Calculated properties

AlIn3N7Sc3 (space group Cm, #8), +3% (001) biaxial strain, out-of-plane dimension fixed / mBJ / hole mass (harmonic mean over directions): 0.916 m_e
HfO8Sn3 (space group I-42m, #121), at a pressure of 10 GPa / PBEsol / hole mass (harmonic mean over directions): 1.715 m_e
Sn3SiO8 (space group R-3), +3% uniaxial strain along [11-20] / LDA (remark: doubtful) / hole mass (harmonic mean over directions): 2.084 m_e
ordered AlP0.5As0.5 (space group Cm, #8), cell parameters taken from Ga2PAs / PBE+D3(BJ) / hole mass (harmonic mean over directions): 0.328 m_e
Be3O4Pb (space group P-62c, #190) / PBEsol (remark: doubtful) / hole mass (harmonic mean over directions): 2.101 m_e
O2PbSr (space group Pma2, #28) / revPBE+D3(BJ) / hole mass (harmonic mean over directions): 0.274 m_e
Mg3PbF8 (space group Pm-3m) / PBE / hole mass (harmonic mean over directions): 1.997 m_e
ordered W0.5Mo0.5SSe (space group P-6m2, #187) / LDA (VWN) / hole mass (harmonic mean over directions): 0.763 m_e
AlGa2O6Sc (space group R3, #146) / LDA (VWN) / hole mass (harmonic mean over directions): 2.086 m_e
ordered PbZr0.5Hf0.5O3 (space group R3m, #160), under uniaxial strain of -0.8% in the [0001] direction / LDA / hole mass (harmonic mean over directions): 0.699 m_e / energy relative to the unstrained cell: 0.447 meV/atom / uniaxial stress, positive in tension: -1.300 GPa
ordered In0.4Ga0.6N (space group C2, #5), under uniaxial strain of -3% in the [010] direction / rSCAN / hole mass (harmonic mean over directions): 0.263 m_e
LiNa2S3 (space group Amm2, #38) / PBEsol / hole mass (harmonic mean over directions): 0.871 m_e